{"compound": "*SiICH₂CHCH₂ → *SiCH₂CHCH₂ + *I on NiSi₂(111) (Si-terminated)", "method": "rev-vdW-DF2", "remark": "not checked against measurements", "reaction energy at infinite separation of the adsorbed species [eV]": -0.02}